Calculations on Pb3CdSe4 in No. 123 with PET-MAD-S 1.6 (machine-learned potential) yield a cell volume per atom of 28 Å^3/atom.